Computed values

We ran r2SCAN ΔSCF on r2SCAN+rVV10 geometries on a C atom (bonded to 3 H and C) of intact adsorbed acetic acid on hydroxylated (-111) facet of m-HfO$_{2}$ bearing 2.3 terminal and 2.3 bridging OH groups plus 2.3 adsorbed H$_{2}$O per nm² (coverage 0.76 × 10¹⁴ cm⁻²) (remark: not checked against measurements; at best metastable, as a reacted form is lower) and found that its core-level C 1s binding-energy shift (relative to C bonded to 3 H and C in gaseous AcOH) is -0.69 eV, its initial-state part of the C 1s shift (relative to C bonded to 3 H and C in gaseous AcOH) is 0.38 eV and its final-state (screening) part of the C 1s shift (relative to C bonded to 3 H and C in gaseous AcOH) is -1.07 eV.

We ran binary-encounter-Bethe (BEB) theory on G0W0 levels//ωB97X-D3(BJ) on gaseous W(CO)4(PMe3) (name: tetracarbonyl(trimethylphosphine)tungsten) (remark: not checked against measurements) and found that its electron-impact ionization rate coefficient (Maxwellian electrons, kT = 2 eV) is 2e-15 m³/s, its electron-impact ionization rate coefficient (Maxwellian electrons, kT = 3 eV) is 1.1e-14 m³/s, its electron-impact ionization rate coefficient (Maxwellian electrons, kT = 5 eV) is 5.2e-14 m³/s and its electron-impact ionization rate coefficient (Maxwellian electrons, kT = 10 eV) is 2.4e-13 m³/s.